DFT results

r2SCAN+rVV10 run on a free-standing (110) film of 12 cation layers cut from tetragonal (P42/nmc) ZrO2, indexed on a 3.6 × 3.6 × 5.2 Å cell, bare (remark: not checked against measurements; it may have no barrier to the lower form; only metastable) finished: mean bond length of O bound to 2 cations (at the surface) = 2.04 Å, mean Bader charge of O bound to 2 cations (at the surface) = -1.27 e, mean bond length of O bound to 3 cations (at the surface) = 2.12 Å, mean Bader charge of O bound to 3 cations (at the surface) = -1.34 e